Computed values

According to DFT-r2SCAN, a Zn atom (bonded to 4 O; 3.63 Å from the defect) at an O vacancy (charge +2; the missing O was bonded to 1 Ga and 2 Zn; nearest metals Zn at 2.0 Å, Zn at 2.7 Å, Ga at 2.7 Å, Zn at 2.8 Å and Zn at 3.0 Å) in amorphous Ga-Zn oxide (Ga:Zn = 1:5) (remark: not checked against measurements; a learned potential made the glass; includes a lasting rearrangement of the glass; without the cell's charged background, about 0.2 eV higher per unit of positive charge; with the core hole its sign may differ) has an initial-state Zn 1s core-level binding energy shift relative to the Zn average in the defect-free film of 0.18 eV and a defect-induced initial-state shift in the Zn 1s binding energy of the same atom of 0.04 eV.
According to DFT-r2SCAN, a Zn atom (with a share of the trapped electrons; neighbours O at 1.92 and 1.98 Å; nearest metal Zn at 2.40 Å; 2.07 Å from the defect) at an O vacancy holding one H (charge -1; as H on metal; the missing O was bonded to 1 In and 3 Zn; nearest metals Zn at 1.9 Å, Zn at 2.1 Å, In at 2.3 Å, Zn at 2.4 Å and Zn at 2.8 Å) in amorphous In-Zn oxide (In:Zn = 1:2) (remark: not checked against measurements; a learned potential made the glass; it may ionize in a larger cell; metals trap two of the electrons, and in HSE06 such forms are almost never as stable as charge +1; without the cell's charged background, about 0.2 eV higher per unit of positive charge; with the core hole its sign may differ) has an initial-state Zn 1s core-level binding energy shift relative to the Zn average in the defect-free film of 0.69 eV and a defect-induced initial-state shift in the Zn 1s binding energy of the same atom of 0.02 eV.
At the DFT-r2SCAN level, a Zn atom (bonded to 3 O and 1 H; to 4 O without the defect; 1.69 Å from the defect) at an O vacancy holding one H (charge +1; as H on metal; the missing O was bonded to 2 Ga and 1 Zn; nearest metals Zn at 1.7 Å, Ga at 1.8 Å, Ga at 3.1 Å, Ga at 3.3 Å and Ga at 3.3 Å) in amorphous ternary oxide containing gallium and zinc in a mole ratio of 2 to 1 (remark: not checked against measurements; a learned potential made the glass; without the cell's charged background, about 0.2 eV higher per unit of positive charge; with the core hole its sign may differ) shows an initial-state Zn 1s core-level binding energy shift relative to the Zn average in the defect-free film of 0.45 eV and a defect-induced initial-state shift in the Zn 1s binding energy of the same atom of 0.52 eV.
According to DFT-r2SCAN, a Zn atom (bonded to 4 O; 3.60 Å from the defect) at an O vacancy (charge 0; the missing O was bonded to 2 Ga and 1 Zn; nearest metals Ga at 1.0 Å, Ga at 2.0 Å, Zn at 2.4 Å, Zn at 3.1 Å and Zn at 3.6 Å) in amorphous 1:3:6 indium-gallium-zinc oxide (remark: not checked against measurements; a learned potential made the glass; with the core hole its sign may differ) has an initial-state Zn 1s core-level binding energy shift relative to the Zn average in the defect-free film of -0.32 eV and a defect-induced initial-state shift in the Zn 1s binding energy of the same atom of -0.33 eV.
At the DFT-r2SCAN level, a Zn atom (bonded to 4 O; 2.97 Å from the defect) at an O vacancy with one H 2.2 Å away (charge -1; as H on metal; the missing O was bonded to 1 Ga and 2 Zn; the metals nearest to the vacant site are Zn at 1.6 Å, Ga at 1.7 Å, Zn at 1.7 Å, Zn at 2.7 Å and Zn at 3.3 Å) in amorphous InGaZnO4 (remark: not checked against measurements; a learned potential made the glass; it may ionize in a larger cell; metals trap two of the electrons, and in HSE06 such forms are almost never as stable as charge +1; without the cell's charged background, about 0.2 eV higher per unit of positive charge; with the core hole its sign may differ) shows an initial-state Zn 1s core-level binding energy shift relative to the Zn average in the defect-free film of -0.26 eV and a defect-induced initial-state shift in the Zn 1s binding energy of the same atom of -0.27 eV.
At the DFT-r2SCAN level, a Zn atom (bonded to 4 O; 3.65 Å from the defect) at an O vacancy with one H 2.7 Å away (charge -1; as H on metal; the missing O was bonded to 1 In, 1 Ga and 1 Zn; the metals nearest to the vacant site are Ga at 1.6 Å, Zn at 1.7 Å, In at 2.3 Å, Zn at 3.2 Å and Zn at 3.7 Å) in amorphous 5:1:6 indium-gallium-zinc oxide (remark: not checked against measurements; a learned potential made the glass; it may ionize in a larger cell; metals trap two of the electrons, and in HSE06 such forms are almost never as stable as charge +1; without the cell's charged background, about 0.2 eV higher per unit of positive charge; with the core hole its sign may differ) shows an initial-state Zn 1s core-level binding energy shift relative to the Zn average in the defect-free film of -0.01 eV and a defect-induced initial-state shift in the Zn 1s binding energy of the same atom of -0.17 eV.
According to DFT-r2SCAN, a Zn atom (bonded to 4 O; 3.73 Å from the defect) at an O vacancy holding two H (charge +2; as one H on metal and a hydroxyl; the missing O was bonded to 4 Zn; nearest metals Zn at 1.9 Å, Zn at 2.0 Å, Zn at 2.2 Å, Zn at 2.4 Å and Zn at 2.7 Å) in amorphous In-Zn oxide (In:Zn = 1:5) (remark: not checked against measurements; a learned potential made the glass; without the cell's charged background, about 0.2 eV higher per unit of positive charge; with the core hole its sign may differ) has an initial-state Zn 1s core-level binding energy shift relative to the Zn average in the defect-free film of 0.12 eV and a defect-induced initial-state shift in the Zn 1s binding energy of the same atom of 0.38 eV.
According to DFT-r2SCAN, a Zn atom (bonded to 4 O; 3.81 Å from the defect) at an O vacancy (charge +2; the missing O was bonded to 2 Ga and 1 Zn; nearest metals Zn at 1.5 Å, Ga at 2.1 Å, Ga at 2.9 Å, Zn at 3.1 Å and Ga at 3.3 Å) in amorphous Ga-Zn oxide (Ga:Zn = 1:1) (remark: not checked against measurements; a learned potential made the glass; includes a lasting rearrangement of the glass; without the cell's charged background, about 0.2 eV higher per unit of positive charge; with the core hole its sign may differ) has an initial-state Zn 1s core-level binding energy shift relative to the Zn average in the defect-free film of 0.66 eV and a defect-induced initial-state shift in the Zn 1s binding energy of the same atom of 0.24 eV.
According to DFT-r2SCAN, a Zn atom (bonded to 4 O; 3.77 Å from the defect) at an O vacancy with one H 4.0 Å away (charge -1; as H on metal; the missing O was bonded to 1 Ga and 2 Zn; the metals nearest to the vacant site are Zn at 1.4 Å, Zn at 1.7 Å, Ga at 2.1 Å, Ga at 3.1 Å and Zn at 3.2 Å) in amorphous ternary oxide containing gallium and zinc in a mole ratio of 1 to 2 (remark: not checked against measurements; a learned potential made the glass; metals trap two of the electrons, and in HSE06 such forms are almost never as stable as charge +1; without the cell's charged background, about 0.2 eV higher per unit of positive charge; with the core hole its sign may differ) has an initial-state Zn 1s core-level binding energy shift relative to the Zn average in the defect-free film of 0.04 eV and a defect-induced initial-state shift in the Zn 1s binding energy of the same atom of 0.01 eV.
At the DFT-r2SCAN level, a Zn atom (bonded to 4 O; to 5 O without the defect; 2.75 Å from the defect) at interstitial H (charge -1; as H on metal; nearest metals Zn at 1.6 Å, Zn at 1.7 Å, Zn at 2.8 Å, Zn at 2.8 Å and Ga at 3.0 Å) in amorphous 2:1:3 indium-gallium-zinc oxide (remark: not checked against measurements; a learned potential made the glass; usually not the lowest form at this charge; without the cell's charged background, about 0.2 eV higher per unit of positive charge; with the core hole its sign may differ) shows an initial-state Zn 1s core-level binding energy shift relative to the Zn average in the defect-free film of 0.05 eV and a defect-induced initial-state shift in the Zn 1s binding energy of the same atom of 0.03 eV.
According to DFT-r2SCAN, a Zn atom (bonded to 5 O; 3.99 Å from the defect) at an O vacancy (charge 0; the missing O was bonded to 3 In; nearest metals In at 1.6 Å, In at 2.0 Å, In at 2.4 Å, Zn at 3.1 Å and In at 3.5 Å) in amorphous In-Zn oxide (In:Zn = 2:1) (remark: not checked against measurements; a learned potential made the glass; with the core hole its sign may differ) has an initial-state Zn 1s core-level binding energy shift relative to the Zn average in the defect-free film of 0.30 eV and a defect-induced initial-state shift in the Zn 1s binding energy of the same atom of 0.14 eV.
At the DFT-r2SCAN level, a Zn atom (bonded to 4 O; 3.90 Å from the defect) at an O vacancy with one H 3.0 Å away (charge -1; as H on metal; the missing O was bonded to 1 Ga and 2 Zn; the metals nearest to the vacant site are Ga at 1.6 Å, Zn at 1.7 Å, Zn at 2.0 Å, Zn at 3.0 Å and Zn at 3.2 Å) in amorphous 5:1:3 indium-gallium-zinc oxide (remark: not checked against measurements; a learned potential made the glass; it may ionize in a larger cell; metals trap two of the electrons, and in HSE06 such forms are almost never as stable as charge +1; without the cell's charged background, about 0.2 eV higher per unit of positive charge; with the core hole its sign may differ) shows an initial-state Zn 1s core-level binding energy shift relative to the Zn average in the defect-free film of -0.05 eV and a defect-induced initial-state shift in the Zn 1s binding energy of the same atom of -0.02 eV.